## polar Pca2₁ ZrO2 containing Sm on 18.8% of cation sites together with compensating O-site vacancies on 4.69% of O sites, zero stress, single Zr26Sm6O61 SQS, single domain, axis 1 ∥ long axis, axis 3 ∥ P (fluorite reference)
r2SCAN+rVV10 results
remark: the polar phase is strongly distorted
clamped-ion piezoelectric constant e33: 0.39 C/m²
internal-strain part of the piezoelectric constant e33: -0.32 C/m²
clamped-ion elastic constant C33: 412 GPa

## GeH4 adsorbed on hydroxylated monoclinic HfO2(-111), with 2.3 terminal OH, 2.3 bridging OH and 2.3 H2O per nm², coverage 0.76 × 10¹⁴ cm⁻², molecular state
r2SCAN+rVV10 results
shortest bond from adsorbate H to surface Hf: 2.46 Å
largest change in Ge-H bond length on adsorption: 0.021 Å

## gaseous ZrCl4(OMe2), name: tetrachloro(dimethyl ether)zirconium
ωB97M-V//ωB97X-D3(BJ) results
Cl 3p share of the orbital emptied by vertical ionization: 98 %
root-mean-square radius of the orbital emptied by vertical ionization: 2.2 Å

## indium(III) antimonide-I, interstitial B atom
DD-RSH-CAM results
remark: a lower state may be missing; this method missed its lab check
highest stable charge: 1 e
lowest stable charge: 0.00 e

## gas-phase reaction GeMe3(OtBu) → GeMe2(OtBu) + Me
a collision-limit estimate on r2SCAN-D4//PBE0-D3(BJ) results
remark: not checked against measurements
log10 of an upper bound on the high-pressure rate constant in s⁻¹ (200 °C): -14.7
log10 of an upper bound on the high-pressure rate constant in s⁻¹ (300 °C): -8.9
log10 of an upper bound on the high-pressure rate constant in s⁻¹ (400 °C): -4.8

## B_Si substitutional defect at the (011) twin boundary of MnP-type NiSi, areal solute density 1.51 atoms/nm²
LAK + Landauer transport results
remark: the same calculation in r2SCAN missed its lab check on pure metals' clean boundaries; may not be converged
specific resistance added to the clean boundary's: 0 fΩ m²
specific resistance: 1.89 fΩ m²
mean electron reflection probability: 51.4 %
Landauer conductance per area: 0.2719 ×10¹⁵ S/m²

## free-standing SnO2 in the rutile structure (P42/mnm, (101) slab, thickness = 6 cation layers), 1 × (2 N replacing 3 O) per surface in a 27 Å² cell
r2SCAN+rVV10 results
remark: not checked against measurements
mean bond length of N bound to 4 cations (at the surface): 2.18 Å
mean Bader charge of N bound to 4 cations (at the surface): -1.47 e
mean bond length of O bound to 2 cations (at the surface): 2.04 Å
mean Bader charge of O bound to 2 cations (at the surface): -1.19 e
mean bond length of O bound to 3 cations (at the surface): 2.11 Å
mean Bader charge of O bound to 3 cations (at the surface): -1.28 e

## polar orthorhombic ZrO2 (space group Pca2_1) with 3.12% of the cations replaced by Ba and 6.25% by Ta, zero stress, single Zr29Ta2BaO64 SQS, single domain, axis 1 ∥ long axis, axis 3 ∥ P (fluorite reference)
HSE06 results
remark: not checked against measurements
piezoelectric constant e33: -1.57 C/m²
piezoelectric constant e31: -2.54 C/m²
piezoelectric constant e32: -1.86 C/m²
piezoelectric constant e15: -0.32 C/m²
piezoelectric constant e24: 0.73 C/m²

## amorphous Si3N4 with 4.3 NH2 and 4.3 NH per nm², WCl5 adsorbed on a full inhibitor layer of acetic acid (bound by AcOH + NH2* → C2H3O2* + NH3; 4.3 per nm²), 1.16 nm² cell, gas at 10 Pa
transition-state theory on optB88-vdW//r2SCAN+rVV10 results
remark: not checked against measurements; one patch of a glass that a learned potential made; the slab has a lower form; with estimated vibrations
log10 of the equilibrium fractional coverage by the intact molecule, ignoring reactions (400 °C): -6.2

## RhAl(110)/Pca2_1-HfO2(001)/RhAl(110) heterostructure under short-circuit boundary conditions, 8 cation planes thick, CsCl-type RhAl strained to fit the film, abrupt single-domain model, polarization counted from cubic fluorite, at the interface that the polarization points away from
r2SCAN+rVV10 results
remark: not checked against measurements
distance from the film's outermost cations to the electrode's first plane: 2.78 Å
buckling of the electrode's first plane: 0.31 Å
Bader charge of the nearer half of the electrode: 4.20 e/nm²
mean Bader charge of the film's outermost O: -1.44 e
greatest height of the film's O beyond its outermost cations: 1.71 Å

## neutral Sc atom interacting with a neutral Os atom in vacuum, lowest state identified, spin-unrestricted SCF
scalar-relativistic r2SCAN results
net number of unpaired spins (0.3 Å apart): 3
net number of unpaired spins (0.35 Å apart): 1
net number of unpaired spins (0.4 Å apart): 1
net number of unpaired spins (0.45 Å apart): 1
net number of unpaired spins (0.5 Å apart): 1
net number of unpaired spins (0.6 Å apart): 1

## formation of F* and H* from HF* on the Si-terminated IrSi(011) slab (bulk lattice parameters b < a < c)
RPBE//rev-vdW-DF2 results
remark: not checked against measurements
reaction energy (each species adsorbed separately): -1.52 eV

## 3C-carborundum, Pt-on-C substitution, uncharged
r2SCAN + T-matrix results
remark: not checked against measurements
resonant phonon-scattering frequency: 3.2 THz

## layer of atomic O on the stepped Ir(211) surface, 9.6 at./nm² of O
RPBE on rescaled rev-vdW-DF2 geometries results
remark: the same calculation in rev-vdW-DF2 missed its lab check on pure metals
mean adsorption energy per O atom (O taken from gaseous H2O minus H2, negative if exothermic): 0.97 eV

## gaseous WOBr⁺, cation of: bromooxotungsten
ωB97M-V//ωB97X-D3(BJ) results
ground-state spin multiplicity: 3

## the gas-phase ion-pair formation e⁻ + SbI2 → SbI⁺ + I⁻ + e⁻
B2GP-PLYP-D3(BJ)//ωB97X-D3(BJ) results
remark: not checked against measurements
thermochemical threshold energy at 0 K: 7.08 eV

## P42/nmc tetragonal HfO2, Cr on 12.5% of cation sites, compensating O vacancies on 3.12% of O sites, fully relaxed Hf28Cr4O62 supercell, one special quasi-random structure
PBEsol results
remark: the same calculation in r2SCAN+rVV10 missed its lab check; the tetragonal cell is distorted, and is tetragonal only on average; the gap is narrow, which makes responses unsure
mean static permittivity (at fixed strain): 27.0
lowest principal static permittivity (at fixed strain): 21.9
middle principal static permittivity (at fixed strain): 28.9
highest principal static permittivity (at fixed strain): 30.2

## gaseous trimethylphosphine (PMe3), P atom (bonded to 3 C), free gas-phase molecule
RPBE ΔSCF on r2SCAN+rVV10 geometries results
core-level P 2p3/2 binding energy (from the vacuum level, calibrated to one measured line): 135.82 eV
core-level P 2p3/2 binding-energy shift (relative to P bonded to 3 H in gaseous PH3): -1.22 eV

## methylated a-SiO2 representing SiOCH, with surface densities of 2.8 nm⁻² for Si-CH3 and 1.4 nm⁻² for OH, bis(ethylcyclopentadienyl)ruthenium adsorbed, cell footprint 1.45 nm², gas pressure set to 10 Pa
transition-state theory on rev-vdW-DF2//r2SCAN+rVV10 results
remark: not checked against measurements; one patch of a glass that a learned potential made; the slab may have a lower form
log10 of the equilibrium fractional coverage by the intact molecule, ignoring reactions (250 °C): -6.7

## amorphous InGaZnO4 (a-InGaZnO4), O atom (bonded to 2 In and 1 Ga; to 2 In and 2 Ga without the defect; 2.37 Å from the defect) at interstitial H (charge -1; as a hydroxyl; nearest metals Ga at 2.4 Å, Zn at 2.7 Å, In at 2.7 Å, Ga at 2.9 Å and Ga at 3.0 Å)
r2SCAN results
remark: such values missed their lab check; a learned potential made the glass; metals trap two of the electrons, and in HSE06 such forms are almost never as stable as charge +1; includes a lasting rearrangement of the glass; the sign means little, as η is near 1
quadrupole coupling C_Q of ¹⁷O: 4.32 MHz
field-gradient asymmetry η: 0.95

## Co substituting for Al at the coincidence interface of RuAl(110) with Ti-terminated TiN(111), substituting for Al 1.5 Å from the interface plane, one solute atom per 1.64 nm², matched at 13:21 surface cells, rotated by 11.3°, TiN strained by 1.7% and -1.2%
r2SCAN results
remark: not checked against measurements; an idealized interface, with no sites tried inside the TiN
segregation energy from a substitutional site in bulk RuAl (negative if bound): -0.20 eV

## SrAg (space group Pnma), r2SCAN-optimized geometry with lattice parameters b < c < a
r2SCAN with spin–orbit coupling + Boltzmann transport with a constant mean free path results
remark: the same calculation in r2SCAN missed its lab check
apparent carrier density from the size of the mean Hall coefficient at 295 K: 9.20 ×10²² cm⁻³
Hall mobility at 295 K per nm of mean free path: 0.306 cm²/(V s)

## amorphous Si2N2O with 1.7 NH2/nm², 3.4 OH/nm² and 3.4 NH/nm², band of the N-H stretch of hydrogen-bonded NH bonded to two Si (the lower in wavenumber of 2 such; one mode per cell), cell area 1.2 nm²
r2SCAN+rVV10 results
remark: such values missed their lab check in r2SCAN+rVV10; one small patch, and a learned potential made the glass; rough for a hydrogen-bonded group
anharmonic wavenumber (Morse estimate): 3222 cm-1

## clean Ru(0001) surface, C atom (bonded to 3 H and Si; one of 3 alike) of intact adsorbed SiMe3F, 0.99 nm⁻² coverage
r2SCAN ΔSCF on r2SCAN+rVV10 geometries results
remark: not checked against measurements; at best metastable, as a reacted form is lower
core-level C 1s binding-energy shift (relative to C bonded to 3 H and Si in gaseous SiMe3F, after adding the adsorbate-free surface's work function): -0.98 eV
initial-state part of the C 1s shift (relative to C bonded to 3 H and Si in gaseous SiMe3F, after adding the adsorbate-free surface's work function): 1.00 eV
final-state (screening) part of the C 1s shift (relative to C bonded to 3 H and Si in gaseous SiMe3F, after adding the adsorbate-free surface's work function): -1.98 eV

## dissociation of adsorbed AlBrCl3 into AlCl3* and Br* on Al-terminated Al3Ta(110)
optB88-vdW//rev-vdW-DF2 results
remark: the same calculation in rev-vdW-DF2 missed its lab check
activation barrier from the adsorbed reactant: 0.01 eV

## Mg-substituted ZnO in the rocksalt structure (Mg cation-site fraction 4.17%), fully relaxed Zn46Mg2O48 supercell, one special quasi-random structure
r2SCAN+rVV10 results
remark: not checked against measurements
lattice constant a: 4.251 Å

## process AlFBr2(g) + e⁻ → AlFBr(g) + Br⁺(g) + 2e⁻
B2GP-PLYP-D3(BJ)//ωB97X-D3(BJ) results
remark: not checked against measurements
thermochemical threshold energy at 0 K: 15.85 eV

## substrate-free ZrO2 film 8 cation layers thick, cut parallel to the (110) plane of the monoclinic P21/c crystal, 1 O per face in a 39 Å² surface unit cell, each replaced with 2 F
r2SCAN+rVV10 results
remark: not checked against measurements
mean bond length of F bound to 1 cation (at the surface): 1.92 Å
mean Bader charge of F bound to 1 cation (at the surface): -0.70 e
mean bond length of F bound to 2 cations (at the surface): 2.16 Å
mean Bader charge of F bound to 2 cations (at the surface): -0.78 e
mean bond length of O bound to 3 cations (at the surface): 2.10 Å
mean Bader charge of O bound to 3 cations (at the surface): -1.30 e

## hexagonal lanthanum(III) oxide (space group P-3m1), Bi-on-La substitution, minimum-energy configuration at every charge state
r2SCAN results
remark: not checked against measurements
lowest principal value of the elastic dipole (positive if it expands the crystal) (charge 0): -0.6 eV
middle principal value of the elastic dipole (positive if it expands the crystal) (charge 0): -0.6 eV
highest principal value of the elastic dipole (positive if it expands the crystal) (charge 0): 0.1 eV

## the reaction Si2H6* + F* → SiH3SiH2* + HF* on Si-terminated tetragonal MoSi2(112)
r2SCAN+rVV10//rev-vdW-DF2 results
remark: the same calculation in rev-vdW-DF2 missed its lab check; a lower path, on which other bonds change too, may exist
activation barrier from the separately adsorbed reactants: 1.96 eV

## Si32C16O48H32 supercell representing OSG (SiCOH) with one CH2 bridge per three oxygen bridges, reaction Si-C + H2O → Si-OH + H-C of one molecule with one Si-C bond, site selected as typical, Si–C distance 1.86 Å, first shell of 2 O and 2 C for the attacked Si, 2 H and 2 Si for the leaving C, Si–C–neighbor angles 108°, 110°, 118°
r2SCAN on r2SCAN+rVV10 geometries results
remark: barely checked against measurements; the glass is a bond-switching model; probably about 0.2 eV too low, to judge by coupled cluster on molecules
transition-state energy (relative to the free gas and the empty glass): 2.13 eV
activation barrier (from the molecule's lowest state beside the bond): 2.52 eV

## neutral In atom interacting with a neutral Pt atom in vacuum, lowest electronic state found, interaction energy divided by the bare nuclear Coulomb repulsion
scalar-relativistic r2SCAN results
remark: not checked against measurements; lacks spin-orbit coupling, which matters here
screening function (1.1 Å apart): 0.00390
screening function (1.2 Å apart): 0.00274
screening function (1.3 Å apart): 0.00192
screening function (1.4 Å apart): 0.00131
screening function (1.5 Å apart): 0.000871
screening function (1.6 Å apart): 0.000554